DFT results

[TASK] V_C near the interface of SiO₂ on polar 4H-SiC surfaces (interface model 3), 3.8 Å into the 4H-SiC from interface 1, the Si face, (0001), of 4H-SiC against SiO2, at a site bonded to 4 Si (remark: one site in one model; the same calculation in HSE06 missed its lab check): (+2/+1) charge transition level above the VBM of 4H-SiC = 0.99 eV, (+1/0) charge transition level above the VBM of 4H-SiC = 1.16 eV, (0/-1) charge transition level above the VBM of 4H-SiC = 2.42 eV, (-1/-2) charge transition level above the VBM of 4H-SiC = 2.35 eV